Simulation summary

r²SCAN+rVV10 predicts that Fm-3m Cu(111) on R-3 MgPSe3(0001) (remark: this method failed a lab check: work of separation) has a work of separation W_sep of 0.681 J m⁻². r²SCAN+rVV10 predicts that LaOCl(001) grown on ThOS(001) has a work of separation W_sep of 0.914 J m⁻², a shortest nearest-neighbor distance across the interface of 3.03 Å and an interface dipole potential step ΔV of -0.220 eV. r²SCAN+rVV10 predicts that NbAs(101) grown on BaS(100), coincidence cell 2 (remark: this method failed a lab check: work of separation) has a work of separation W_sep of 0.808 J m⁻². r²SCAN+rVV10 gives cubic HfO2(111) grown on hexagonal MoTe2(0001) a work of separation W_sep of 0.488 J m⁻², a shortest nearest-neighbor distance across the interface of 3.42 Å and an interface dipole potential step ΔV of 0.494 eV.